DFT results

According to r2SCAN+rVV10, the reaction [C2H5S2]* + HfCl4 → Cl* + [C2H5S2]HfCl3 at a full inhibitor layer of 1,2-ethanedithiol (bound by ethanedithiol + OH* → C2H5S2* + H2O; 3.3 per nm²) on amorphous HfO2 with 6.7 OH per nm² (1.19 nm² cell) (remark: an unconfirmed saddle; one patch of a glass that a learned potential made) has a shorter of the two reacting Hf-S distances at the TS of 2.76 Å, a longer forming-or-breaking Hf-S distance at the TS of 3.57 Å, a shorter of the two reacting Cl-Hf distances at the TS of 2.52 Å and a longer forming-or-breaking Cl-Hf distance at the TS of 3.37 Å.